DFT results

Q: What does GGA-PBE give for Pt2GdSi2 [P4/nmm, #129]?
A: The maximum on-site magnetic moment is 6.97 μ_B, the magnetisation μ_0M is 0.00 T, the modulus of the electron spin polarization P(E_F) is 0.0 % and the energy of the lowest non-ferromagnetic order relative to the ferromagnetic state is -5 meV per magnetic atom.

Task: estimate the r2SCAN+U result for MnZnO3 [R-3, #148].
Answer: maximum on-site magnetic moment 2.65 μ_B, magnetisation μ_0M 0.72 T and energy of the lowest non-ferromagnetic order relative to the ferromagnetic state 5 meV per magnetic atom